Formula  Space group  Case  Theory  Result  experiment
Ir1 Rb1 Si1  P4/nmm  -  r²SCAN  mass density 5.30 g/cm^3; atomization energy per atom 4.66 eV atom⁻¹; D(E_F) 0.236 per eV per atom  -
Li3 O4 W1  P1̄  -  r2SCAN+U  mass density 6.19 g/cm^3; signed distance to the hull of all other phases (positive above) 51 meV atom⁻¹  -
Ag1 S2 Sc1  C222₁  -  r2SCAN+rVV10  mass density 4.60 g/cm^3; signed distance to the hull of all other phases (positive above) -11 meV atom⁻¹; atomization energy per atom 4.82 eV atom⁻¹  -
Ag1 Lu1 S2  P3m1  -  r2SCAN+rVV10  mass density 6.53 g/cm^3; signed distance to the hull of all other phases (positive above) 12 meV atom⁻¹; atomization energy per atom 4.98 eV atom⁻¹  -
Cd3 Ge1 K2 P4  Cm  -  r2SCAN+rVV10  mass density 4.12 g/cm^3; signed distance to the hull of all other phases (positive above) 43 meV atom⁻¹; atomization energy per atom 2.72 eV atom⁻¹; D(E_F) 0.11 per eV per atom  -
CoBe2Si  I4/mmm  -  GGA-PBEsol  mass density 4.71 g/cm^3; D(E_F) 0.43 per eV per atom  -
P1 Te1 Zr2  P6₃/mmc  without spin polarization  r²SCAN  mass density 6.55 g/cm^3; atomization energy per atom 5.63 eV atom⁻¹; D(E_F) 0.38 per eV per atom  -
Br1 F8 N1  Cmc2₁  -  r2SCAN+D4  mass density 2.84 g/cm^3; signed distance to the hull of all other phases (positive above) 8 meV atom⁻¹  -
Lu3ScPb2Te2  P3m1  -  r²SCAN  mass density 9.06 g/cm^3; signed distance to the hull of all other phases (positive above) 17 meV atom⁻¹; atomization energy per atom 4.38 eV atom⁻¹; D(E_F) 0.17 per eV per atom  -
Cu5 Ni1 Si6 Y6  P6̄2m  -  GGA-PBEsol  mass density 5.55 g/cm^3; D(E_F) 0.23 per eV per atom  -
Ag1 I1 Mn1 O6  R3  -  r2SCAN+U  mass density 5.26 g/cm^3  -
Cu1 In1 Pd2  P4/mmm  -  GGA-PBEsol  mass density 10.87 g/cm^3; D(E_F) 0.22 per eV per atom  -
tetragonal CsPb₂Cl₅  -  -  r2SCAN+rVV10  mass density 5.08 g/cm^3; signed distance to the hull of all other phases (positive above) -20 meV atom⁻¹; atomization energy per atom 3.40 eV atom⁻¹  -
ordered ZnTe₀.₅Se₀.₅  I4̄2d  -  r2SCAN+rVV10  mass density 5.57 g/cm^3; signed distance to the hull of all other phases (positive above) 14 meV atom⁻¹; atomization energy per atom 2.81 eV atom⁻¹  -
Cd1 In1 Ni3 S2  R3̄m  -  r²SCAN  mass density 6.88 g/cm^3; atomization energy per atom 3.79 eV atom⁻¹; D(E_F) 0.40 per eV per atom  -
YPbSn2  P4/mmm  -  r²SCAN  mass density 8.22 g/cm^3; signed distance to the hull of all other phases (positive above) 99 meV atom⁻¹; atomization energy per atom 3.74 eV atom⁻¹; D(E_F) 0.55 per eV per atom  -
Ga1 Ni1 Pd4 Sn2  I4/mcm  -  r²SCAN  mass density 10.41 g/cm^3; signed distance to the hull of all other phases (positive above) 47 meV atom⁻¹; atomization energy per atom 4.26 eV atom⁻¹; D(E_F) 0.26 per eV per atom  -
ordered Cs₀.₅Rb₀.₅Au  Fm3̄m  -  r²SCAN  mass density 6.89 g/cm^3; signed distance to the hull of all other phases (positive above) 24 meV atom⁻¹; atomization energy per atom 2.39 eV atom⁻¹  -
Au1 Sb1 Si1  Cc  -  r2SCAN+D4  mass density 8.14 g/cm^3  -
Sc2Ta4O2Se11  C2/m  -  r2SCAN+rVV10  mass density 6.49 g/cm^3; signed distance to the hull of all other phases (positive above) 66 meV atom⁻¹; atomization energy per atom 5.48 eV atom⁻¹  -
CsRbAsP2  Fmmm  -  r²SCAN  mass density 3.30 g/cm^3; signed distance to the hull of all other phases (positive above) 18 meV atom⁻¹; atomization energy per atom 2.78 eV atom⁻¹  -
Cl1 I1 Xe1  P2₁/c  -  r2SCAN+rVV10  mass density 3.69 g/cm^3; signed distance to the hull of all other phases (positive above) 36 meV atom⁻¹; atomization energy per atom 1.11 eV atom⁻¹  -
Al1 F6 Li3  C2/m  -  r²SCAN  mass density 2.83 g/cm^3; signed distance to the hull of all other phases (positive above) 48 meV atom⁻¹; atomization energy per atom 4.79 eV atom⁻¹  -
Li2 Mg1 Si1  P6̄m2  -  r²SCAN  mass density 1.59 g/cm^3; signed distance to the hull of all other phases (positive above) 34 meV atom⁻¹; atomization energy per atom 2.63 eV atom⁻¹; D(E_F) 0.10 per eV per atom  -
Cl2 O7 Pr2 Ta2  C2/m  -  r²SCAN  mass density 7.08 g/cm^3; signed distance to the hull of all other phases (positive above) -16 meV atom⁻¹  -
Ba2 F6 Mg1  I4/mmm  -  r2SCAN+rVV10  mass density 5.24 g/cm^3; signed distance to the hull of all other phases (positive above) -4 meV atom⁻¹; atomization energy per atom 5.41 eV atom⁻¹  -
O4 P1 Zn2  P1̄  -  r²SCAN  mass density 3.68 g/cm^3; signed distance to the hull of all other phases (positive above) 55 meV atom⁻¹; atomization energy per atom 4.45 eV atom⁻¹  -
Bi1 Dy1 O1 S2  P4/nmm  -  r²SCAN  mass density 6.98 g/cm^3; signed distance to the hull of all other phases (positive above) 54 meV atom⁻¹  -
C3 La2  C2/m  -  r2SCAN+rVV10  mass density 5.47 g/cm^3; signed distance to the hull of all other phases (positive above) 175 meV atom⁻¹; atomization energy per atom 6.47 eV atom⁻¹; D(E_F) 0.23 per eV per atom  C3 La2 (I-43d): density 6.08 g/cm³
Ag1 Br4 Na2 Tl1  P4/mmm  -  optB86b-vdW  mass density 4.89 g/cm^3; signed distance to the hull of all other phases (positive above) 80 meV atom⁻¹  -
As1 Li1 Mn1  P4/nmm  -  r2SCAN+rVV10  mass density 4.23 g/cm^3; atomization energy per atom 3.41 eV atom⁻¹  density 4.02 g/cm³ (LiMnP type, measured density)
As1 Cs1 Zn1  Cmcm  -  r2SCAN+rVV10  mass density 4.22 g/cm^3; atomization energy per atom 2.29 eV atom⁻¹  -